Calculations on C₃N₂H₄I [C2/m, monoclinic] with HSE06+D3 yield an average layer spacing d_avg of 3.244 Å.

Calculations on the neutral point defect V_{Co} (14-fold site) in Fe₅Co₆Si [Immm, orthorhombic] (24-atom cell) with GAM yield a density of states within about 0.4 eV of the Fermi energy of 0.477 states/eV per atom, a spin polarization near the Fermi level of -36.23 %, a total spin moment per cell of 47.68 μ_B and a maximum site-projected spin moment of 3.023 μ_B.

With r2SCAN, we obtain for MgNi₅AsP [C2/c, monoclinic] a heat of formation of -0.37 eV/atom.

Calculations on the point defect Ta_{Zr} in Zr₄Ru₇Si₆ [Im-3m, cubic] (1 in 8) with OFR2 (remark: doubtful: it includes the strain energy of another functional's geometry) yield a substitutional energy of 1.24 eV.